DFT results

| crystal | space group | method | result |
|---|---|---|---|
| NaLi4Cu3F12 | Im-3 | r²SCAN | first-neighbor distance r(Cu–F) 1.85 Å; first-neighbor distance r(Li–F) 1.99 Å; first-neighbor distance r(Na–F) 2.65 Å |
| L12 Ni3Si | - | r²SCAN | interband contribution to ε_2 at 0.5 eV 19; interband contribution to ε_2 at 0.75 eV 31; interband contribution to ε_2 at 1 eV 55; interband contribution to ε_2 at 1.25 eV 86; interband contribution to ε_2 at 1.5 eV 55; interband contribution to ε_2 at 2 eV 30 |